{"formula": "Au1 Ca1 Ga1", "case": "thin film exposing the (100) face, about 8 Å thick (on the ordered crystal's own axes), with Sr for the outermost Ca", "xc": "HSE", "calculated energy band gap [eV]": 0.0}
{"formula": "In1 S2 Sb1 Se1", "sg": "P21/m, monoclinic", "case": "isolated sheet, 1 layer", "xc": "r²SCAN+D3(BJ)", "cleaving energy [J/m^2]": 0.4}
{"formula": "Hf3 O12 Y4", "sg": "P-1, triclinic", "xc": "SevenNet-l3i5+D3(BJ) (machine-learned potential)", "bulk modulus [GPa]": 167}
{"formula": "LaTaO4", "sg": "Cmc21", "case": "Y substituting for Ta, 1 in 4", "xc": "HSE", "unit cell dimension a [Å]": 3.942, "b [Å]": 14.62, "cell length c [Å]": 5.841, "avg. dopant–NN distance (6 neighbors) [Å]": 2.247, "per-atom volume change ΔV/V_0 [%]": 2.339}
{"formula": "Cr1 Cs1 F6 Rb2", "sg": "Fm-3m, cubic", "xc": "HSE", "calculated energy band gap [eV]": 5.6}
{"formula": "Rh2 Ti2 Y1 (100)", "sg": "I4/mmm, tetragonal", "case": "6.3 Å film", "xc": "r²SCAN", "mean distance to the closest neighbouring atom [Å]": 2.540, "height difference between the highest and lowest nuclei in the film [Å]": 4.160, "minimum distance between any two atoms [Å]": 2.350}
{"formula": "Cs4 O4 Ru1", "sg": "C2/m, monoclinic", "xc": "HSE", "minimum distance between any two atoms [Å]": 1.882}
{"formula": "ordered Hf0.5Zr0.5PdGe", "sg": "Pmn21, orthorhombic", "xc": "r²SCAN", "G_VRH [GPa]": 82.52, "Hill-averaged Young's modulus [GPa]": 212.0, "E_mix (ref. ZrPdGe and HfPdGe, both Pnma) [meV atom⁻¹]": 0.193, "Poisson's ratio from the Hill-averaged bulk and shear moduli": 0.284, "polycrystalline longitudinal elastic wave velocity v_l [km s⁻¹]": 5.170, "S-wave velocity of the polycrystalline material [km s⁻¹]": 2.837}